- rhombohedral Co5In2Ni (space group R3m), +2% biaxial strain in the (10-10) plane, other dimensions held: HISS calculated band-gap energy 0.00 eV
- orthorhombic HfTaW6S12Se4 (space group Imm2), at 2 GPa: r²SCAN+D3(BJ) V/N 18.4 Å3/atom
- orthorhombic ScRhSn (space group Pnma): r²SCAN+SOC E_form -0.86 eV per atom
- trigonal In6N4PAs (space group P3m1), at 6 GPa: r2SCAN ΔV/V_0 -5.277 %
- rhombohedral SnS2 (space group R-3m): r²SCAN+rVV10 (remark: doubtful) cell parameter along the c axis 20.06 Å
- orthorhombic GePb3 (space group Pmmn): MACE-MPA-0 (machine-learned potential) bulk modulus B_0 28 GPa
- rhombohedral Pb2Zn5S5Se2 (space group R3m), on the lattice of Cd2Zn5S5Se2: HSE06 calculated band-gap energy 1.59 eV
- orthorhombic Mn2Zn5Ga (space group Pbam): r2SCAN E_form -0.12 eV per atom
- cubic ordered Fe2CoSi0.25Ge0.75 (space group P-43m): r2SCAN bulk modulus B_0 188 GPa
- Cd2GeSiN4 (space group I-42m), +1.5% biaxial strain in the (001) plane: PBEsol calculated band-gap energy 0.44 eV
- In9SnBi2 (space group P4/mmm): MGGAC (remark: doubtful: the k-mesh, or the interpolation on it, may be too coarse) electronic density of states near the Fermi level (within about 0.4 eV) 0.497 states/eV per atom
- SbAlB2P4 (space group P3m1): PET-MAD-S 1.6 (machine-learned potential) G_VRH 33.51 GPa, Hill-averaged Young's modulus 86.04 GPa, C11 145.0 GPa, C12 53.88 GPa, C13 24.00 GPa, C33 114.5 GPa